Task: estimate the PET-OMat-S (machine-learned potential) result for ordered Zn0.75Hg0.25S (space group Cmmm, No. 65).
Answer: formation energy per atom -0.3 eV per atom

Q: What does BLYP give for ordered IrPTe0.75S0.25 (space group R3, No. 146) (+3% (0001) biaxial strain)?
A: The cell volume per atom is 20 Å3/atom.

Task: estimate the PBEsol result for NaRhSe2 (space group R-3m).
Answer: cell volume per atom 20 Å3/atom

Q: What does vdW-DF3-opt2 give for SrMg2F6 (space group P-31m)?
A: The K0 is 70 GPa.

Q: What does PBEsol give for Co2NiZnN (space group P4/mmm)?
A: The cell volume per atom is 10 Å3/atom.

Task: estimate the PBEsol result for In5Ga2N7 (space group R3m) (remark: without LO-TO splitting).
Answer: top zone-centre optical mode 664 1/cm

Q: What does PBEsol give for MgCd2Se2Te (space group Cmc21, No. 36)?
A: The cell volume per atom is 29 Å3/atom.

Q: What does PET-OMAD-S (machine-learned potential) give for Zr8CuRuRh2 (space group I4/mmm)?
A: The formation energy per atom is -0.4 eV per atom.

Q: What does HSE06 give for V2W2CN3 (space group Pmm2, No. 25)?
A: The cell volume per atom is 9 Å3/atom.

Task: estimate the r2SCAN+D4 result for BaAs2O4 (space group R-3m, No. 166).
Answer: CBM effective mass 1.67 m_e

Task: estimate the rev-vdW-DF2 result for BaLa2Pt3Sn3 (space group R32, No. 155).
Answer: formation energy per atom -0.9 eV per atom

Q: What does PET-OMat-S+D3(BJ) (machine-learned potential) give for Rb2PdH6 (space group Fm-3m, No. 225)?
A: The cell volume per atom is 17 Å3/atom.